We ran HSE on a Ru interstitial in monoclinic arsenic triselenide (P2₁/c) (remark: a lower state may be missing; a charge may not be stable; this method missed its lab check on levels) and found that its zero-phonon line (ZPL) for hole capture at q = 0 is 1.06 eV and its Franck–Condon shift for hole capture at charge 0 is 0.79 eV.
We ran transition-state theory on rev-vdW-DF2//r2SCAN+rVV10 on the etch step PF3(g) → F (on 1 Hf) + PF2 (on 1 O) (PF3 breaking its P-F bond) on bare amorphous HfO₂ surface (1.19 nm² cell) (remark: not checked against measurements; a lower path may exist; one patch of a glass that a learned potential made) and found that its log10 of the rate per vacant site in s⁻¹ for barrier crossing from the gas phase, 1 Torr and 600 °C is 3.9, its log10 of the unimolecular rate constant in s⁻¹ at 25 °C, adsorbed state to transition state is 9.7, its log10 of the unimolecular rate constant in s⁻¹ at 250 °C, adsorbed state to transition state is 10.8 and its log10 of the unimolecular rate constant in s⁻¹ at 600 °C, adsorbed state to transition state is 11.4.
We ran optB88-vdW//rev-vdW-DF2 on the surface reaction CH₃C(C)(CH₃)NH₂_ads → CH₃C(C)CH₃_ads + NH₂_ads over Mo(110) (remark: the same calculation in rev-vdW-DF2 missed its lab check) and found that its Ea from the adsorbed reactant is 0.62 eV.
When Ru(CH3NC(CH3)NCH2)(Me-amd)(CO)2 adsorbed on Ru(10-15) (Me-amd: N,N'-dimethylacetamidinate) is calculated with RPBE//rev-vdW-DF2 (remark: the same calculation in rev-vdW-DF2 missed its lab check; some starts fell apart, so it may be short-lived), the formation energy w.r.t. Ru(s) + CH₄(g) + NH₃(g) + H₂O(g) + H₂(g) is 13.74 eV.
We ran RPBE on rescaled r2SCAN geometries on a free-standing [110] NW (diameter 1.09 nm) of tantalum (Im3̄m) (24 atoms per repeat) (remark: this method missed its lab check on elements' work functions) and found that its work function Φ is 3.54 eV.
We ran r²SCAN on Ga on Zn's site next to interstitial O in InGaZnO4 (P2/m) (Ga and Zn ordered in rows, charge -1, on the O site with 2 Ga at 1.89 to 1.90 Å and 2 Zn at 1.99 to 2.34 Å, atom: O with 2 Ga at 1.79 to 1.82 Å and 1 Zn at 1.99 Å, part of the defect) and found that its QTAIM atomic charge of O in the ground state is -1.29 e.
We ran TASK on r2SCAN geometries on β-Ga2O3 (C2/m) with F on 1.67% of the O sites (9.5×10²⁰ cm⁻³) (periodic array of neutral dopants, site beside 3 Ga (1 of them tetrahedral), at the undoped r2SCAN lattice, site symmetry m, no spin-orbit coupling) (remark: the same calculation in HSE06 missed its lab check; another form is close in energy, and other methods may prefer it) and found that its computed doping-induced band gap change between the host-like band edges is -0.077 eV.
When vacant O site in amorphous In–Ga–Zn oxide (In:Ga:Zn = 3:1:1) (mean over sites) is calculated with HISS (remark: a learned potential made the glass; not checked against measurements), the Ea,min (single vacancy hop, q = +2) is 0.62 eV.